* tetragonal CuCo4Sr2Sb3 [P-4m2, no. 115]: SevenNet-l3i5 (machine-learned potential) (remark: without LO-TO splitting) maximum zone-center phonon frequency (no LO-TO splitting) 189 1/cm
* Ga3Al5As8 [Cm], Cm order with 50% unlike pairs: DFT-PBEsol average volume per atom 22.8 Å³/atom
* orthorhombic Pb3Mg2S3Se2 [Imm2, no. 44], P = 4 GPa: DFT-r2SCAN average volume per atom 22.9 Å³/atom
* tetragonal Sn4NbTa [I422, no. 97], +4.5% equibiaxial strain in (110), other strain components zero: HSE12s mean density of states in a window of roughly ±0.2 eV centred on EF 0.490 states/eV per atom, E_strain 65.38 meV per atom, half-trace of the in-plane stress tensor (compression negative) 9.168 GPa
* BiSb3SeTe5, two-dimensional structure, uniaxial strain of +1% in the sheet plane, transverse to the shortest primitive vector: DFT-r2SCAN (remark: doubtful) IP 5.20 eV
* Cd5HgS5Se [Cm]: HSE06@PBE calculated VBM–CBM gap 1.53 eV
* cubic In12Mn [Im-3, no. 204], P = 2 GPa: DFT-r2SCAN mean density of states in a window of roughly ±0.4 eV centred on EF 0.457 states/eV per atom, near-EF spin polarization -15.87 %, largest atomic spin magnetic moment 3.984 μ_B
* tetragonal GaNi3Pt4 [I4/mmm, no. 139]: DFT-PBEsol a 3.844 Å, c-axis lattice parameter 14.27 Å, ρ 16.16 g/cm^3, average nearest-neighbour interatomic distance 2.607 Å
* hexagonal InSb [P63/mmc, no. 194]: DFT-PBEsol compression modulus 54 GPa; vs experiment: InSb (F-43m): bulk modulus = 46.9 GPa (298 K, adiabatic)
* monoclinic C6Br4O6Ru2 [C2/m, no. 12]: PET-OMat-S+D3(BJ) (machine-learned potential) average volume per atom 20.0 Å³/atom
* tetragonal Sn8GaTlZn6Ba4 [I-42m, no. 121]: DFT-PBEsol ΔEf -0.43 eV atom⁻¹
* Fe2Pt3Pd2 [C2/m], spins parallel: DFT-PBEsol magnetic moment 1.03 μ_B/atom
* RuF2I2 [Cmmm]: r2SCAN+rVV10 (remark: not the ground state; doubtful: it relaxed to a cell whose proportions differ from the given one's by over 8%) electron effective mass 1.16 m0
* monoclinic Fe2RhOsLa4Si8 [Cm, no. 8], +0.5% (001) biaxial strain: optPBE-vdW mean density of states in a window of roughly ±0.4 eV centred on EF 0.550 states/eV per atom, E_strain 0.604 meV per atom, half-trace of the in-plane stress tensor (compression negative) 1.099 GPa
* trigonal Hg3Cd5S8 [P3m1, no. 156], P3m1 configuration, 12% heteroatomic pairs: TPSS calculated smallest direct gap 0.341 eV
* cubic Sn3Np [Pm-3m, no. 221]: DFT-r2SCAN (remark: doubtful) largest normal-mode wavenumber at the simulation cell's Brillouin-zone center 135.6 1/cm